[HSE06+D3(BJ)] Pt5PdTe9S3 [Cm]: calculated bandgap energy = 0.00 eV
[DFT-HSE06] Rb2RuI6 [Fm-3m] (remark: doubtful: the run may have ended in a false, metastable or unconverged electronic or spin state): calculated bandgap energy = 0.78 eV
[r2SCAN+D3(BJ)] InSiTe3 [P-31m, no. 162], 2D slab, 1 layer thick: calculated bandgap energy = 1.13 eV
[DFT-HSE06] Ir2PdGa3 [P4/mmm], (110) surface, 4.1 Å film: calculated bandgap energy = 0.00 eV
[DFT-HSE06] CdGeBr4 [C2/m, no. 12], 2D slab, 1 layer thick: calculated bandgap energy = 3.66 eV
[DFT-r2SCAN] francium sodium hydride FrNaH2 [P4/nmm, no. 129]: calculated bandgap energy = 3.02 eV
[DFT-HSE06] Ca2AlF8, (100) film, about 13 Å thick (on the ordered crystal's own axes): calculated bandgap energy = 0.00 eV
[DFT-PBEsol] ZnLaAsN [P63mc, no. 186], (11-20) face, t_film = 6.0 Å: calculated bandgap energy = 0.00 eV
[DFT-r2SCAN] Zr-Ta-Zn compound Zr5TaZn4 [P4/mmm, no. 123], (110) face, t_film = 7.1 Å: calculated bandgap energy = 0.00 eV
[DFT-r2SCAN] Ir-Cu compound Ir3Cu2 [R-3m, no. 166], (10-11) face, t_film = 6.9 Å: calculated bandgap energy = 0.00 eV
[HISS] vanadium gallium carbide V2GaC [P63/mmc, no. 194]: calculated bandgap energy = 0.00 eV
[r2SCAN+SOC] YRu2 [P63/mmc]: calculated bandgap energy = 0.00 eV [experimental value: band gap = 0 eV (C14, a metal, no gap)]